compound  method  remark  result
cubic CoSi2(110) on top of rhombohedral RbSmO2(10-14), coincidence cell 3  r2SCAN+rVV10  this method failed a lab check: work of separation  W_sep 1.11 J/m²
fcc Pd(100) on top of tetragonal PaAs2(001)  r2SCAN+rVV10  -  W_sep 3.80 J/m²; smallest cross-interface atomic separation 2.61 Å; contact potential difference Φ(Pd) − Φ(PaAs2) 0.558 eV